Computed values

| formula | system | functional | remark | result |
|---|---|---|---|---|
| loss of one H from adsorbed AlH3(N(CH3)3) to adsorbed AlH2(N(CH3)3) plus adsorbed H on the Mo(110) surface precovered with 10.7 F per nm² | supercell area of 1.12 nm² | harmonic transition-state theory on rev-vdW-DF2 | this method missed its lab check on clean surfaces' barriers; the layer has a lower arrangement that the search missed; the layer rearranges into a higher form than its reference, and a lower one may exist; may be too fast, as any rise to the separated fragments isn't counted | log10 of the reaction probability per collision from the gas (300 °C, if the layer doesn't block it) 0.0 |
| Ge(100)-(2×1):H,OH (one of each per dimer, OH at the same end of every dimer in a row) | band of the torsion of CH3 bonded to C (mixed with the skeletal bend at N bonded to two C and Hf; skeletal bend at Hf bonded to three N and O; one mode per cell) at the reacting site after the step O-H* + Hf(NEtMe)4 → O-Hf(NEtMe)3* + HNEtMe, 1.3 nm² surface cell | rev-vdW-DF2 | the product may have lower forms | harmonic wavenumber 308 cm-1 |
| hydroxylated (-111) surface of monoclinic HfO2 (2.3 terminal OH/nm², 2.3 bridging OH/nm², 2.3 H2O/nm²) | C atom (bonded to H and 2 C) of intact adsorbed acetylacetone (enol), adsorbed at an areal density of 0.76/nm² | r2SCAN ΔSCF on r2SCAN+rVV10 geometries | not checked against measurements; at best metastable, as a reacted form is lower | core-level C 1s binding-energy shift (relative to C bonded to H and 2 C in gaseous Hacac) 0.23 eV; initial-state part of the C 1s shift (relative to C bonded to H and 2 C in gaseous Hacac) 1.29 eV; final-state (screening) part of the C 1s shift (relative to C bonded to H and 2 C in gaseous Hacac) -1.06 eV |
| zircon (ZrSiO4) | point defect Br_i, minimum-energy geometry along the jump path | HSE | a rival form or path lies close; not checked against measurements | lowest principal value of the elastic dipole (positive if it expands the crystal) (charge +1, Fermi level at the valence band top) 9.6 eV; middle principal value of the elastic dipole (positive if it expands the crystal) (charge +1, Fermi level at the valence band top) 25.6 eV; highest principal value of the elastic dipole (positive if it expands the crystal) (charge +1, Fermi level at the valence band top) 26.9 eV |